Calculated properties

crystal & space group & case & functional & nearest-neighbor Sc-C distance (charge state +1) [angstrom] & Δr(Sc) from the lattice site, q = +1 [angstrom] \\
\hline
3C-SiC & F$\bar{4}$3m, No. 216 & Sc$_{C}$ defect & HSE06 hybrid DFT & 2.13 & 1.34 \\